compound; symmetry; system; method; γ_surf [J m⁻²]
magnesium aluminum selenide MgAl2Se4; R-3m; (0001) facet, outermost layer Se, subsurface Al; r2SCAN+rVV10; 0.12
AgVP2S6 (100) surface; P2/c; outermost layer S, subsurface 2 S; r2SCAN+rVV10; 0.14
zinc beryllium telluride ZnBeTe2; Pmn2_1; (110) facet, outermost layer ZnBeTe2, subsurface ZnBeTe2; r2SCAN+rVV10; 0.42
Y5Ru2 intermetallic; C2/c; (100) facet, outermost layer Y, subsurface Ru; r2SCAN meta-GGA; 1.10
tetragonal PdS (121) surface; -; outermost layer S, subsurface S and Pd; r2SCAN meta-GGA; 0.88
CaAu2Si2; I4/mmm; (101) surface, ending in half a plane of Ca over Au; r2SCAN meta-GGA; 0.93
strontium manganese antimonide SrMn2Sb2; P-3m1; (20-21) facet, outermost layer half a plane of Sr, subsurface Mn; r2SCAN+rVV10; 0.74
Na3GeTe3; P21/c; (010) surface, ending in Na over Te and Na; r2SCAN+rVV10; 0.28
lanthanum iridium oxide La4IrO7; C2/m; (010) facet, outermost layer La4IrO7, subsurface La4IrO7; r2SCAN meta-GGA; 1.15
Ag2ZnFeF7 weberite (010) surface; -; outermost layer half a plane of F, subsurface half a plane of AgZn, half a plane of F and 2 F; r2SCAN+U; 0.52
sodium praseodymium osmium oxide NaPr2OsO6; P2_1/c; (001) facet, outermost layer half a plane of Pr, subsurface O; r2SCAN meta-GGA; 1.71
V2O(PO4); I4_1/amd; (001) facet, outermost layer half a plane of V, subsurface 2 O; r2SCAN meta-GGA; 1.22
ordered Mg0.2Cd0.8S (110) surface; I-4; outermost layer half a plane of S, subsurface Cd, S and Cd; r2SCAN+rVV10; 0.92
rutile-type RuO2 (100) surface; -; outermost layer O, subsurface Ru; r2SCAN meta-GGA; 1.73
lithium gold sulfide Li3AuS2; Ibam; (121) facet, outermost layer half a plane of Au, subsurface Li; r2SCAN meta-GGA; 0.45
copper arsenide CuAs2; P2_1/c; (100) facet, outermost layer Cu, subsurface As; r2SCAN meta-GGA; 0.40
low-temperature monoclinic BaBiO3 (10-1) surface; P2_1/c; outermost layer half a plane of O, subsurface O; r2SCAN meta-GGA; 0.72
B2 PrCd (111) surface; -; outermost layer half a plane of Cd, subsurface Pr; r2SCAN meta-GGA; 0.98
SrMo3O6(PO4)2 (10-1) surface; P2_1/m; outermost layer O, subsurface MoO3; r2SCAN+U; 0.68
Mg2GaPN4; Pmn21; (230) surface, ending in MgGa (out of Mg4Ga2P2N4) over N, N, Mg3GaP2N4 (out of Mg4Ga2P2N4) and N; r2SCAN meta-GGA; 1.58
CoPt8 intermetallic; I4/mmm; (110) facet, outermost layer 3 Pt, subsurface CoPt2; r2SCAN meta-GGA; 1.99
iron tantalum sulfide FeTa3S6; P6_322; (10-10) facet, outermost layer half a plane of Ta2S4, subsurface FeTa2S4; r2SCAN meta-GGA; 1.43
YRh4Ga2Al intermetallic; R-3m; (01-18) facet, outermost layer Rh, subsurface YRh2Ga2Al; r2SCAN meta-GGA; 1.56
B19 TiPd (001) surface; Pmma; outermost layer Ti, subsurface Pd; r2SCAN meta-GGA; 1.81